{"compound": "Ba6SbS2Cl3", "space_group": "C2/m, no. 12", "method": "r²SCAN+rVV10", "reflectance (450 nm) [%]": 14, "reflectance (550 nm) [%]": 14, "reflectance (633 nm) [%]": 8, "reflectance (650 nm) [%]": 7}
{"compound": "In2Au2Pd3", "space_group": "C2/m, no. 12", "method": "DFT (r2SCAN)", "reflectance (450 nm) [%]": 48, "reflectance (550 nm) [%]": 53, "reflectance (633 nm) [%]": 61, "reflectance (650 nm) [%]": 63}
{"compound": "PtCa6Sr2", "space_group": "Fm-3m, no. 225", "method": "DFT (r2SCAN)", "reflectance (450 nm) [%]": 59, "reflectance (550 nm) [%]": 68, "reflectance (633 nm) [%]": 68, "reflectance (650 nm) [%]": 68}
{"compound": "Zn4CrMg", "space_group": "F-43m, no. 216", "method": "DFT (r2SCAN)", "reflectance (450 nm) [%]": 66, "reflectance (550 nm) [%]": 60, "reflectance (633 nm) [%]": 58, "reflectance (650 nm) [%]": 57}